Simulation summary

r2SCAN gives tetragonal Li2Pt2B [P4/mbm] a calculated band gap of 0.00 eV. r2SCAN+D4 predicts that Sb2OSe2 [C2/m] has a calculated band gap of 1.13 eV. r2SCAN gives tetragonal cesium azide a calculated band gap of 4.65 eV. HSE06 with spin-orbit coupling gives CuInTeS [Cc] a calculated band gap of 0.96 eV.